When a (110) slab of Ta<sub>2</sub>S<sub>3</sub> (thickness ≈ 11 Å, Mo substituted for the outermost Ta) is calculated with v2-sregTM, the net magnetization is 0.0 μ_B/atom.
When a HfZr<sub>3</sub>VN<sub>5</sub>(1 1 0) slab (I4mm) (t<sub>film</sub> = 9.0 Å) is calculated with HSE12s (remark: not the ground state), the net magnetization is 0.2 μ_B/atom.
When the (110) surface of LaTa2Fe3 (P4/mmm) (8.6 Å film) is calculated with HSE, the net magnetization is 0.8 μ_B/atom.
We ran r²SCAN on the (11-20) surface of CoPt2Ni (R-3m) (6.7 Å film) and found that its net magnetization is 1.0 μ_B/atom.
We ran LDA on a freestanding sheet of VSe<sub>2</sub> (R3m) (1-layer) and found that its net magnetization is 0.3 μ_B/atom.
We ran BEEF-vdW on the (100) surface of Ir3Co (Imm2) (6.7 Å film) and found that its net magnetization is 0.6 μ_B/atom.
When TiWCo4Ru2Al4 (Pmm2) is calculated with BEEF-vdW, the net magnetization is 0.1 μ_B/atom.
We ran GGA-PBEsol on the (11-20) surface of La2CoMnO6 (R-3) (8.2 Å film) and found that its net magnetization is 0.6 μ_B/atom.
When a (100) slab of Sr<sub>2</sub>RhCuO<sub>6</sub> (thickness ≈ 10 Å, N substituted for the outermost O) is calculated with GGA-PBEsol, the net magnetization is 0.3 μ_B/atom.
When CrCoNiPt (Pmmm) is calculated with HSE, the net magnetization is 1.8 μ_B/atom.
When a V<sub>3</sub>Ru<sub>2</sub>Fe<sub>2</sub>(0001) slab (R-3m) (t<sub>film</sub> = 17.7 Å) is calculated with r2SCAN+rVV10 (remark: doubtful), the net magnetization is 0.5 μ_B/atom.
When Rb2RuI6 (Fm-3m) is calculated with r2SCAN+rVV10, the net magnetization is 0.2 μ_B/atom.
When the (110) surface of Zr2Ti2CrN5 (I4/mmm) (8.7 Å film) is calculated with r²SCAN, the net magnetization is 0.3 μ_B/atom.
When NbV<sub>3</sub>S<sub>8</sub> (Imm2) is calculated with rVV10, the net magnetization is 0.3 μ_B/atom.
When a PtPdNi<sub>2</sub>(11-20) slab (R3m) (t<sub>film</sub> = 5.3 Å) is calculated with r²SCAN, the net magnetization is 0.6 μ_B/atom.
When the (010) surface of Ca2ScOsO6 (P21/c) (11.2 Å film) is calculated with GGA-PBEsol (remark: not the ground state), the net magnetization is 0.3 μ_B/atom.
We ran HSE on the (110) surface of TaNbMoMn (F-43m) (11.0 Å film) and found that its net magnetization is 0.4 μ_B/atom.
When CoNi3Cu3 (R3m) is calculated with GGA-PBEsol, the net magnetization is 0.5 μ_B/atom.
When a Fe<sub>3</sub>B(0 1 0) slab (Pnma) (t<sub>film</sub> = 9.8 Å) is calculated with GGA-PBEsol, the net magnetization is 1.5 μ_B/atom.
We ran r²SCAN on FeNi<sub>5</sub>Pt<sub>8</sub>In<sub>2</sub> (Fmmm) and found that its net magnetization is 0.6 μ_B/atom.
When a Na<sub>2</sub>Li<sub>2</sub>NpO<sub>5</sub>(0 1 0) slab (Cm) (t<sub>film</sub> = 4.5 Å) is calculated with GGA-PBEsol, the net magnetization is 0.1 μ_B/atom.
We ran GGA-PBEsol on Pd2Co2Ni2Ge3 (Amm2) and found that its net magnetization is 0.0 μ_B/atom.
We ran HSE12 on a (0001) slab of Li<sub>2</sub>NiO<sub>2</sub> (thickness ≈ 10 Å, Ag substituted for the outermost Li) and found that its net magnetization is 0.4 μ_B/atom.
When an elpasolite Rb<sub>2</sub>NaNiF<sub>6</sub>(1 1 0) slab (t<sub>film</sub> = 5.9 Å) is calculated with r2SCAN+rVV10, the net magnetization is 0.1 μ_B/atom.
When FeRuPd6Ni4 (C2/m) is calculated with HSE12, the net magnetization is 1.0 μ_B/atom.
We ran r²SCAN on the (100) surface of EuGa4 (I4/mmm) (6.5 Å film) and found that its net magnetization is 1.4 μ_B/atom.
We ran LDA on a RhCo<sub>2</sub>Ni(1 0 0) slab (I4/mmm) (t<sub>film</sub> = 7.1 Å) and found that its net magnetization is 1.3 μ_B/atom.
We ran r²SCAN on Pt<sub>4</sub>NiAg (P4/mmm) and found that its net magnetization is 0.3 μ_B/atom.
When a Ti<sub>2</sub>Pt<sub>3</sub>Zn(1 0 0) slab (C2/m) (t<sub>film</sub> = 4.1 Å) is calculated with HSE, the net magnetization is 0.0 μ_B/atom.
We ran HSE on a Sc<sub>4</sub>FeGa<sub>3</sub>(1 1 0) slab (P4/mmm) (t<sub>film</sub> = 9.1 Å) and found that its net magnetization is 0.2 μ_B/atom.
When InCrBF<sub>6</sub> (P1) is calculated with r²SCAN, the net magnetization is 0.4 μ_B/atom.
When FeCo<sub>3</sub>Ge (Cmcm) is calculated with r²SCAN, the net magnetization is 1.5 μ_B/atom.